| Compound | Symmetry | Case | Functional | Remark | Result |
|---|---|---|---|---|---|
| bixbyite In2O3 | Ia-3 | W on In's site next to interstitial O, charge +1, on the In site with 6 O at 2.13 to 2.23 Å, atom: W with 7 O at 1.84 to 2.30 Å, part of the defect | PBEsol ΔSCF on r2SCAN geometries | such values missed their lab check, which had only other elements | W 4f BE shift referenced to the tungsten-on-indium defect with charge +3 -0.81 eV |
| 2H-tungsten disulphide | P63/mmc | tantalum atom occupying a tungsten lattice site, 2H polytype, at the measured lattice, charge -1, atom: W with 6 S at 2.40 to 2.41 Å, 3.2 Å from the defect | HSE06 ΔSCF on r2SCAN geometries | such values missed their lab check, which had only other elements | change in tungsten 4f binding energy from its perfect-crystal value -0.55 eV |
| 2H-tungsten diselenide | P63/mmc | molybdenum atom occupying a tungsten lattice site, 2H polytype, at the measured lattice, charge 0, atom: W with 6 Se at 2.52 to 2.53 Å, 3.3 Å from the defect | r2SCAN ΔSCF | such values missed their lab check, which had only other elements | change in tungsten 4f binding energy from its perfect-crystal value 0.01 eV; initial-state contribution to the W 4f core-level shift relative to the perfect crystal 0.01 eV; core-hole screening component of the tungsten 4f XPS chemical shift vs. the defect-free crystal 0.00 eV |
| 4H-silicon carbide | - | interstitial tungsten atom, 4H polytype, charge +2, atom: W with 6 C at 2.09 to 2.42 Å and 6 Si at 2.24 to 2.66 Å, part of the defect | r2SCAN ΔSCF | such values missed their lab check, which had only other elements | W 4f binding energy minus that of interstitial tungsten in charge state 0 2.24 eV; initial-state term of ΔEB(W 4f) (reference: interstitial W, defect charge 0) 2.23 eV; final-state contribution to the W 4f core-level shift relative to interstitial W in charge state 0 0.01 eV |